Simulation summary

| Formula | Space group | System | Method | Remark | Static dielectric constant |
|---|---|---|---|---|---|
| monoclinic iron sulfarsenide | P2$_{1}$/c, No. 14 | -4.5% isotropic strain within the (100) plane | PBE | doubtful | 34.6 |
| Li2ClBr | P3m1 | - | revPBE+D3(BJ) | - | 4.5 |
| monoclinic Zn$_{3}$CdMg$_{2}$O$_{6}$ | Cm, No. 8 | - | PBEsol | doubtful | 8.8 |
| SrZnPF | P4/nmm | - | PBEsol | doubtful | 16.8 |